Simulation summary

According to r²SCAN, Ca2(Se2O5)(SeO3) [P-1] has a mean Bader basin volume (Ca) of 11.8 Å³, a mean Bader basin volume (Se) of 16.5 Å³ and a mean Bader basin volume (O) of 15.3 Å³.

At the r²SCAN+rVV10 level, Li3ErY2Te6 [C2/m] (remark: 4f levels left out) shows an energy above hull of 0.0 meV/atom, a density of 5.55 g/cm³ and a formation energy with spin-orbit coupling of -1.512 eV/atom.